DFT results

- non-crystalline InGaZnO₄ formed by cooling at 270 kelvin per picosecond, H atom (neighbours Ga at 1.70 Å (which has 3 O), Zn at 1.76 Å (3 O); nearest O at 2.59 and 2.73 Å) at an O vacancy holding one H (charge -1; as H on metal; the missing O was bonded to 1 In, 1 Ga and 2 Zn; nearest metals Ga at 1.9 Å, Zn at 2.1 Å, In at 2.3 Å, Ga at 2.4 Å and Zn at 2.5 Å): HSE06 on r2SCAN geometries (remark: such values missed their lab check, which had only other elements; a learned potential made the glass; metals trap two of the electrons, and in HSE06 such forms are almost never as stable as charge +1) ²H NMR quadrupolar coupling parameter C_Q 0.070 MHz, η_Q 0.17
- amorphous In-Ga-Zn-O (In:Ga:Zn = 3:1:1), H atom (of a hydroxyl; nearest O at 0.978 and 2.06 Å; its O has Zn at 1.97 Å (which has 4 O), Ga at 2.07 Å (5 O), Ga at 2.11 Å (5 O)) at an O vacancy holding two H (charge +2; as one H on metal and a hydroxyl; the missing O was bonded to 1 In and 3 Zn; nearest metals In at 2.0 Å, Zn at 2.1 Å, Zn at 2.3 Å, Zn at 2.8 Å and Zn at 3.1 Å): LAK on r2SCAN geometries (remark: such values missed their lab check, which had only other elements; a learned potential made the glass) ²H NMR quadrupolar coupling parameter C_Q 0.260 MHz, η_Q 0.02
- amorphous In-Ga-Zn-O (In:Ga:Zn = 3:1:2), H atom (neighbours Zn at 1.67 Å (which has 4 O), In at 1.81 Å (5 O); nearest O at 2.48 and 2.73 Å) at an O vacancy holding one H (charge -1; as H on metal; the missing O was bonded to 2 In, 1 Ga and 1 Zn; nearest metals Ga at 1.9 Å, Zn at 1.9 Å, In at 2.1 Å, In at 2.3 Å and In at 3.7 Å): HSE06 on r2SCAN geometries (remark: such values missed their lab check, which had only other elements; a learned potential made the glass; metals trap two of the electrons, and in HSE06 such forms are almost never as stable as charge +1) ²H NMR quadrupolar coupling parameter C_Q 0.086 MHz, η_Q 0.15
- amorphous In-Ga-Zn-O (In:Ga:Zn = 2:1:1), H atom (of a hydroxyl; nearest O at 0.978 and 2.18 Å; its O has Zn at 2.06 Å (which has 4 O), In at 2.23 Å (5 O), In at 2.42 Å (6 O)) at interstitial H (charge +1; as a hydroxyl; nearest metals Zn at 2.5 Å, In at 2.7 Å, In at 2.8 Å, In at 3.2 Å and In at 3.2 Å): LAK on r2SCAN geometries (remark: such values missed their lab check, which had only other elements; a learned potential made the glass) ²H NMR quadrupolar coupling parameter C_Q 0.259 MHz, η_Q 0.04
- amorphous In-Ga-Zn oxide (In:Ga:Zn = 4:2:3), H atom (of a hydroxyl; nearest O at 1.010 and 1.66 Å; its O has Ga at 1.93 Å (which has 4 O), In at 2.28 Å (6 O)) at interstitial H (charge +1; as a hydroxyl; nearest metals Ga at 2.4 Å, In at 2.7 Å, Ga at 2.8 Å, In at 2.8 Å and In at 2.8 Å): LAK on r2SCAN geometries (remark: such values missed their lab check, which had only other elements; a learned potential made the glass) ²H NMR quadrupolar coupling parameter C_Q 0.168 MHz, η_Q 0.05
- a-InGaO (In:Ga = 3:1), H atom (neighbours In at 1.97 Å (which has 6 O), In at 2.03 Å (5 O), In at 2.08 Å (4 O); nearest O at 2.61 and 2.62 Å) at an O vacancy holding two H (charge 0; as two H on metals; the missing O was bonded to 3 In; nearest metals In at 1.9 Å, In at 2.1 Å, In at 2.1 Å, In at 3.7 Å and In at 3.7 Å): HSE06 on r2SCAN geometries (remark: such values missed their lab check, which had only other elements; a learned potential made the glass) ²H NMR quadrupolar coupling parameter C_Q -0.038 MHz, η_Q 0.22
- amorphous In-Ga-Zn-O (In:Ga:Zn = 5:1:6), H atom (neighbours Zn at 1.58 Å (which has 3 O), In at 2.24 Å (3 O); nearest O at 2.40 and 2.73 Å) at an O vacancy holding one H (charge -1; as H on metal; the missing O was bonded to 2 In and 2 Zn; nearest metals Zn at 1.8 Å, In at 2.0 Å, Zn at 2.3 Å, In at 2.7 Å and In at 3.7 Å): r²SCAN (remark: such values missed their lab check, which had only other elements; a learned potential made the glass; it may ionize in a larger cell; metals trap two of the electrons, and in HSE06 such forms are almost never as stable as charge +1) ²H NMR quadrupolar coupling parameter C_Q 0.058 MHz, η_Q 0.29
- amorphous In-Ga-Zn-O (In:Ga:Zn = 1:1:4), H atom (neighbours Zn at 1.58 Å (which has 3 O), Zn at 1.70 Å (4 O); nearest O at 2.24 and 2.53 Å) at an O vacancy holding one H (charge -1; as H on metal; the missing O was bonded to 4 Zn; nearest metals Zn at 1.5 Å, Zn at 1.7 Å, In at 2.1 Å, Zn at 2.7 Å and Zn at 3.3 Å): HSE06 on r2SCAN geometries (remark: such values missed their lab check, which had only other elements; a learned potential made the glass; it may ionize in a larger cell; metals trap two of the electrons, and in HSE06 such forms are almost never as stable as charge +1) ²H NMR quadrupolar coupling parameter C_Q 0.069 MHz, η_Q 0.55
- amorphous Ga-Zn oxide (Ga:Zn = 2:1), H atom (neighbours Ga at 1.73 Å (which has 4 O), Ga at 1.83 Å (4 O); nearest O at 2.50 and 2.53 Å) at an O vacancy holding two H (charge +2; as one H on metal and a hydroxyl; the missing O was bonded to 3 Ga; nearest metals Ga at 1.6 Å, Ga at 2.0 Å, Ga at 2.3 Å, Zn at 3.1 Å and Ga at 3.2 Å): HSE06 on r2SCAN geometries (remark: such values missed their lab check, which had only other elements; a learned potential made the glass) ²H NMR quadrupolar coupling parameter C_Q 0.060 MHz, η_Q 0.29
- amorphous In-Ga-Zn-O (In:Ga:Zn = 1:3:6), H atom (neighbours In at 1.76 Å (which has 4 O), Zn at 1.93 Å (3 O); nearest O at 2.41 and 2.43 Å) at an O vacancy holding one H (charge -1; as H on metal; the missing O was bonded to 2 In, 1 Ga and 1 Zn; nearest metals In at 2.0 Å, Zn at 2.0 Å, Ga at 2.5 Å, In at 2.6 Å and Zn at 3.1 Å): HSE06 on r2SCAN geometries (remark: such values missed their lab check, which had only other elements; a learned potential made the glass; the structure isn't a minimum in HSE06; metals trap two of the electrons, and in HSE06 such forms are almost never as stable as charge +1; includes a lasting rearrangement of the glass) ²H NMR quadrupolar coupling parameter C_Q 0.063 MHz, η_Q 0.10
- amorphous In-Ga-Zn-O (In:Ga:Zn = 4:1:1), H atom (of a hydroxyl; nearest O at 0.980 and 2.63 Å; its O has In at 2.18 Å (which has 6 O), In at 2.18 Å (6 O), In at 2.27 Å (6 O)) at interstitial H (charge -1; as a hydroxyl; nearest metals Zn at 2.3 Å, In at 2.5 Å, In at 2.6 Å, In at 2.6 Å and In at 2.8 Å): LAK on r2SCAN geometries (remark: such values missed their lab check, which had only other elements; a learned potential made the glass; it may ionize in a larger cell; metals trap two of the electrons, and in HSE06 such forms are almost never as stable as charge +1) ²H NMR quadrupolar coupling parameter C_Q 0.257 MHz, η_Q 0.06
- amorphous In-Ga-Zn-O (In:Ga:Zn = 1:1:2), H atom (neighbours Zn at 1.71 Å (which has 3 O), In at 1.99 Å (5 O), In at 2.45 Å (4 O); nearest O at 2.61 and 2.65 Å) at an O vacancy holding one H (charge +1; as H on metal; the missing O was bonded to 2 In and 2 Zn; nearest metals Zn at 1.8 Å, In at 2.1 Å, In at 2.3 Å, Zn at 2.5 Å and In at 3.1 Å): LAK on r2SCAN geometries (remark: such values missed their lab check, which had only other elements; a learned potential made the glass) ²H NMR quadrupolar coupling parameter C_Q 0.043 MHz, η_Q 0.39
- amorphous In-Zn oxide (In:Zn = 1:1), H atom (of a hydroxyl; nearest O at 1.008 and 1.60 Å; its O has Zn at 2.04 Å (which has 4 O), In at 2.21 Å (6 O), In at 2.25 Å (6 O)) at interstitial H (charge +1; as a hydroxyl; nearest metals In at 2.3 Å, Zn at 2.5 Å, In at 2.6 Å, In at 2.6 Å and In at 2.9 Å): HSE06 on r2SCAN geometries (remark: such values missed their lab check, which had only other elements; a learned potential made the glass) ²H NMR quadrupolar coupling parameter C_Q 0.177 MHz, η_Q 0.14
- amorphous In-Ga-Zn-O (In:Ga:Zn = 1:3:2), H atom (of a hydroxyl; nearest O at 0.983 and 1.83 Å; its O has Ga at 1.85 Å (which has 4 O), Zn at 2.00 Å (3 O)) at interstitial H (charge -1; as a hydroxyl; nearest metals Ga at 2.5 Å, Zn at 2.5 Å, Ga at 2.6 Å, In at 3.0 Å and Zn at 3.4 Å): HSE06 on r2SCAN geometries (remark: such values missed their lab check, which had only other elements; a learned potential made the glass; metals trap two of the electrons, and in HSE06 such forms are almost never as stable as charge +1) ²H NMR quadrupolar coupling parameter C_Q 0.240 MHz, η_Q 0.07
- amorphous In-Ga-Zn-O (In:Ga:Zn = 5:1:3), H atom (neighbours In at 1.76 Å (which has 5 O), Ga at 2.04 Å (4 O); nearest O at 2.49 and 2.54 Å) at interstitial H (charge -1; as H on metal; nearest metals In at 1.8 Å, Ga at 2.0 Å, Ga at 2.6 Å, Zn at 2.8 Å and In at 3.4 Å): HSE06 on r2SCAN geometries (remark: such values missed their lab check, which had only other elements; a learned potential made the glass; usually not the lowest form at this charge) ²H NMR quadrupolar coupling parameter C_Q 0.065 MHz, η_Q 0.21
- amorphous In-Ga-Zn oxide (In:Ga:Zn = 2:2:1), H atom (of a hydroxyl; nearest O at 0.971 and 2.05 Å; its O has Ga at 1.91 Å (which has 5 O), Zn at 2.08 Å (5 O)) at interstitial H (charge +1; as a hydroxyl; nearest metals Ga at 2.4 Å, Zn at 2.5 Å, Ga at 2.5 Å, Ga at 2.8 Å and In at 2.9 Å): HSE06 on r2SCAN geometries (remark: such values missed their lab check, which had only other elements; a learned potential made the glass; includes a lasting rearrangement of the glass) ²H NMR quadrupolar coupling parameter C_Q 0.271 MHz, η_Q 0.03